crystal & symmetry & system & method & remark & result \\
\hline
rhombohedral HfTa$_2$VC$_3$ & No. 160 & - & r²SCAN & doubtful & resistivity from phonons at 300 K (in the basal plane) 188.7 μΩ cm; resistivity from phonons at 300 K (along c) 128.8 μΩ cm; electron-phonon coupling constant λ 1.371; electrons' mean free path at 300 K 1.080 nm \\
cubic Rh$_2$CuV & No. 225 & - & PET-MAD-S 1.6 (machine-learned potential) & without LO-TO splitting & highest zone-center phonon 219 cm⁻¹ \\
tetragonal Mn$_2$FeZn & No. 123 & - & WC & - & magnetic moment 1.55 μB per atom \\
rhombohedral ordered Ge$_{0.5}$Si$_{3.5}$C & No. 160 & pressure: 2 GPa & r²SCAN & without LO-TO splitting & highest zone-center phonon 761 cm⁻¹ \\
tetragonal Ta$_2$CrRuN$_2$ & No. 99 & - & PBEsol & - & density of states within about 0.4 eV of the Fermi level 0.810 states/eV per atom; highest zone-centre vibration of the computed cell 618.0 cm⁻¹; energy of mixing from TaCrN and TaRuN in the P4/nmm structure 12.77 meV/atom \\
hexagonal AuLiIn$_2$O$_4$ & No. 187 & pressure: 4 GPa & r²SCAN & - & lowest optical phonon at the zone centre (negative if imaginary) -159.1 cm⁻¹ \\
rhombohedral RuPt$_4$ & No. 166 & - & MACE-MPA-0 (machine-learned potential) & - & elastic constant C44 52.53 GPa; Poisson's ratio (Hill average) 0.368; longitudinal speed of sound in a polycrystal 4.435 km/s; transverse speed of sound in a polycrystal 2.028 km/s; elastic Debye temperature 274.1 K \\
tetragonal Ru$_2$Rh & No. 139 & - & MACE-MPA-0 (machine-learned potential) & - & volume 14.1 Å³ per atom \\